{"compound": "Ru2I3Br3", "space_group": "Pm", "method": "r2SCAN+rVV10", "fraction of incident sunlight absorbed by an opaque specimen [%]": 71, "visible transmittance T_vis at a film thickness of 10 nm [%]": 49, "spectral width of the hyperbolic regime [eV]": 0.00, "mean interband ε″ (800–2500 nm)": 2.3}